r2SCAN meta-GGA run on monoclinic Cu2TiSe3 [C2/m, monoclinic] finished: ε_∞ = 15.1, ionic contribution to the dielectric constant = 7.31, refraction index = 3.89, birefringence δ = 1.020, below-gap reflectance = 0.349, electronic contribution to the polarizability = 23.1 Å³ per formula unit